According to PBE, LaLuAl2O6 (I-42m) has a direction-averaged hole mass mh (harmonic mean) of 1.055 m₀.

According to PBEsol, ZnSiO₃ (zinc metasilicate) (Imm2, No. 44) has a direction-averaged hole mass mh (harmonic mean) of 0.973 m₀.

According to PBEsol, Ta2O5 (Pbam) (+1.12% shear strain between [010] and [100]) (remark: doubtful) has a direction-averaged hole mass mh (harmonic mean) of 5.091 m₀.

According to PBEsol, ordered Ga₀.₅In₁.₅O₃ (R3, No. 146) (remark: doubtful) has a direction-averaged hole mass mh (harmonic mean) of 1.661 m₀.

According to PBE+D3(BJ), ordered WS₁.₇₅Se₀.₂₅ (P3m1, No. 156) (-0.5% equibiaxial strain in (0001)) has a direction-averaged hole mass mh (harmonic mean) of 0.840 m₀, an energy relative to the unstrained structure of 0.874 meV atom⁻¹ and a mean in-plane normal stress in the tension-positive convention of -1.474 GPa.

At the LAK level, rutile tin dioxide (P4₂/mnm, No. 136) (+1% equibiaxial strain in (001)) shows a direction-averaged hole mass mh (harmonic mean) of 1.521 m₀.

According to LDA, the zirconium titanium oxide ZrTi₂O₆ (C2, No. 5) (+1.5% equibiaxial strain in (100)) (remark: doubtful) has a direction-averaged hole mass mh (harmonic mean) of 1.694 m₀.

According to PBEsol, the lead zirconium titanium oxide Pb₃ZrTi₂O₉ (P4mm, No. 99) (-1.5% equibiaxial strain in (001)) has a direction-averaged hole mass mh (harmonic mean) of 0.486 m₀, an energy relative to the unstrained structure of 2.721 meV atom⁻¹ and a mean in-plane normal stress in the tension-positive convention of -2.099 GPa.

According to PBEsol, Ca₂MgH₄P₂O₁₀ (P1̄, No. 2) (-1% equibiaxial strain in (001)) has a direction-averaged hole mass mh (harmonic mean) of 2.801 m₀, an energy relative to the unstrained structure of 1.452 meV atom⁻¹ and a mean in-plane normal stress in the tension-positive convention of -1.987 GPa.

At the LDA level, HfSn₃S₇Se (P3m1, No. 156) shows a direction-averaged hole mass mh (harmonic mean) of 0.500 m₀.

According to LAK, Mg₃HgSTe₃ (Pmm2, No. 25) has a direction-averaged hole mass mh (harmonic mean) of 0.462 m₀.

At the PBE level, the yttrium scandium aluminum nitride YScAlN₃ (C2/m, No. 12) (P = 6 GPa) shows a direction-averaged hole mass mh (harmonic mean) of 0.409 m₀.

At the PBE level, ordered Ga₀.₅Al₀.₅N (Cm, No. 8) (-2% equibiaxial strain in (010)) shows a direction-averaged hole mass mh (harmonic mean) of 0.547 m₀, an energy relative to the unstrained structure of 10.82 meV atom⁻¹ and a mean in-plane normal stress in the tension-positive convention of -7.676 GPa.

According to PBEsol, ordered W₀.₇₅Mo₀.₂₅O₃ (Pmm2, No. 25) (-3% strain applied along the [001] axis) (remark: doubtful) has a direction-averaged hole mass mh (harmonic mean) of 1.663 m₀.

At the r2SCAN level, MgFBr (P6₃/mmc, No. 194) (+2.4% strain applied along the [11̄00] axis) shows a direction-averaged hole mass mh (harmonic mean) of 1.646 m₀, an energy relative to the unstrained structure of 0.231 meV atom⁻¹ and a uniaxial stress σ (positive in tension) of 0.148 GPa.

At the r2SCAN level, Ga₅Al₃P₄As₄ (Cm, No. 8) shows a direction-averaged hole mass mh (harmonic mean) of 0.220 m₀.